{"formula": "(010)-oriented orthorhombic Ag1 Sr2 Zn1 surface", "sg": "Amm2, no. 38", "case": "9.1 Å thin film", "xc": "optB88-vdW", "density of states within about 0.2 eV of the Fermi level [states/eV per atom]": 0.539}
{"formula": "Rh2 Sn1 Y3", "case": "(101)-oriented film, thickness: approx. 10 Å, indexing: ordered cell, substitution: Co for outermost Rh", "xc": "HSE06 hybrid DFT", "density of states within about 0.2 eV of the Fermi level [states/eV per atom]": 0.372}